Calculated properties

- Cd3Hg3S4Te2 (P3m1), As substituting for Te (site 1 of 2), 1 in 6: LDA (remark: doubtful: it includes the strain energy of another functional's geometry) energy of substitution 0.55 eV